{"compound": "a free-standing (111) film of 3 cation layers cut from monoclinic (P21/c) ZrO2", "system": "in-plane lattice relaxed, with areas as cut, bare", "method": "HSE06 on r2SCAN+rVV10 geometries", "remark": "not checked against measurements", "specific surface energy (mean of both faces) [J m⁻²]": 1.12, "E_rel (reference: bulk monoclinic P21/c) [meV per cation]": 576.6, "magnitude of the vacuum-level offset between the two faces [eV]": 0.00}
{"compound": "organosilicate glass (SiCOH) with CH2 as a quarter of its bridges (modelled as Si32C16O48H32)", "system": "reaction Si-O + NH3 → Si-NH2 + H-O of one molecule with one Si-O bond, at one 1.62 Å bond picked for a low transition state, with the attacked Si bonded to 4 O, and the leaving O to 2 Si at an angle of 162° to the bond, at the transition state", "method": "r2SCAN+rVV10", "remark": "the glass is a bond-switching model", "partial-Hessian imaginary frequency (remaining host atoms fixed) [cm⁻¹]": 224, "Si(attacked)–O(leaving) distance [angstrom]": 2.47, "internuclear distance r between the attacked silicon and the nitrogen of the attacking molecule [angstrom]": 1.85, "N(molecule)–H(transferred) distance [angstrom]": 1.08, "distance between the leaving O and the transferred H [angstrom]": 1.55}